DFT results

When orthorhombic TiSiO4 (titanium orthosilicate) (#51) (+0.75% biaxial strain parallel to (001)) is calculated with PET-OMat-S (machine-learned potential), the mean atomic volume is 20.9 Å³/atom. We ran BLYP on rhombohedral MgHgTe2 (#160) and found that its theoretical band-gap energy is 0.25 eV. When CoPdBiAs (Pmm2) is calculated with r2SCAN meta-GGA, the density of states N(E) averaged over approximately E_F ± 0.2 eV is 0.687 states/eV per atom. We ran revTPSS on rhombohedral RuRh (#166) (-2.25% equibiaxial strain in (11-20), other strain components zero) (remark: doubtful: the average over energy may be far from the value at the Fermi level itself, and can even change the other way) and found that its density of states N(E) averaged over approximately E_F ± 0.2 eV is 0.947 states/eV per atom. When Li2SnF6 (P-31m) (+1% uniaxial strain along [11-20]) is calculated with r2SCAN meta-GGA, the CBM effective mass is 0.79 m0. We ran HSE06@PBE on monoclinic Cd2Zn2Se3Te (#8) and found that its theoretical smallest direct gap is 1.095 eV. When trigonal Mg3Se2Te (#156) is calculated with revPBE, the theoretical smallest direct gap is 1.855 eV. We ran PET-OMAD-S (machine-learned potential) on TeSe5 (C2) (+1.5% biaxial strain in the (010) plane) and found that its mean atomic volume is 25.7 Å³/atom. We ran rSCAN on tetragonal GeSi3 (#115) and found that its mean atomic volume is 20.7 Å³/atom. We ran RPBE on monoclinic LuYTa2O8 (#5) and found that its CBM effective mass is 1.48 m0. We ran DFT (PBE) on tetragonal KAlHf2O6 (#123) and found that its formation energy per atom is -2.39 eV atom⁻¹. We ran HSE06@PBE on cubic LiF (lithium fluoride) (#216) (external pressure of 6 GPa) and found that its theoretical band-gap energy is 10.47 eV. In the lab, LiF (Fm-3m) at ambient pressure shows a band gap of 14.0 eV (approximate value). We ran DFT (PBE) on LiAgSe (P4/nmm) (+2% biaxial strain in the (001) plane) and found that its theoretical smallest direct gap is 0.657 eV. We ran HSE06@PBE on W2MoS4Se2 (P3m1) (+1% uniaxial strain along [0001]) and found that its theoretical band-gap energy is 1.22 eV. When rhombohedral CdGeP2 (cadmium germanium diphosphide) (#160) (+3% equibiaxial strain in (0001), other strain components zero) is calculated with DFT (PBEsol) (remark: doubtful), the average Fermi velocity is 3.429 10⁵ m/s. We ran r2SCAN meta-GGA on monoclinic Al3AsSb2 (#8) and found that its mean atomic volume is 27.2 Å³/atom. When rhombohedral Pb3Ge3WO12 (#146) (+2% equibiaxial strain in (0001), other strain components zero) is calculated with PBE0@PBE, the theoretical smallest direct gap is 5.910 eV. When In7P5As2 (Imm2) (Imm2 order with 43% unlike pairs) is calculated with HSE06+D3(BJ), the theoretical smallest direct gap is 1.124 eV. We ran DFT-LDA on Ga3N2Sb (P3m1) (+2.25% biaxial strain in the (0001) plane, other dimensions held) and found that its theoretical band-gap energy is 0.00 eV. When a two-dimensional structure of SrBiS2F is calculated with HSE06@PBE, the valence band maximum below the vacuum level is 5.31 eV. When tetragonal PbSrGe2O6 (#123) (cell parameters taken from BaSrGe2O6) is calculated with DFT (PBE) (remark: doubtful), the density of states N(E) averaged over approximately E_F ± 0.2 eV is 0.043 states/eV per atom. When tetragonal FePtNi6 (#123) (+4.5% biaxial strain parallel to (001)) is calculated with EAM (force field), the mean atomic volume is 11.3 Å³/atom. We ran PET-OMat-S (machine-learned potential) on MnPtTe2 (P-3m1) and found that its bulk modulus B_0 is 80 GPa. We ran PET-OMAD-S (machine-learned potential) on Hf2ZrTiN4 (Cmmm) and found that its formation energy per atom is -1.94 eV atom⁻¹. When trigonal Al8P2As3Sb3 (#156) is calculated with HSE06@PBE, the theoretical band-gap energy is 0.84 eV. We ran GW (G0W0@PBE) on cubic BaSnO3 (Pm-3m) (started as P4mm) and found that its theoretical band-gap energy is 2.08 eV. Experimentally, it has a band gap of 3.1 eV (perovskite). When cubic Zr3HfO8 (#215) is calculated with DFT (PBEsol), the theoretical band-gap energy is 4.09 eV. When rhombohedral CdZnSn2O6 (#146) is calculated with DFT (PBE), the formation energy per atom is -1.46 eV atom⁻¹. When rhombohedral Cd3HgSeTe3 (#160) is calculated with PET-OMat-S (machine-learned potential), the mean atomic volume is 34.9 Å³/atom. We ran SCAN on orthorhombic Ta3Al5 (#47) (remark: doubtful: it includes the strain energy of another functional's geometry) and found that its formation energy per atom is -0.26 eV atom⁻¹. We ran HSE06 hybrid DFT on triclinic Sn4Si4Te9S3 (#1) (cell parameters taken from Sn4Ge4Te9S3) and found that its theoretical band-gap energy is 1.35 eV. When tetragonal Fe6CoPt (#123) is calculated with DFT (PBE), the density of states N(E) averaged over approximately E_F ± 0.2 eV is 0.603 states/eV per atom, the spin polarisation of the electronic states near the Fermi level is -44.75 % and the largest local spin magnetic moment μ_spin is 2.754 μ_B.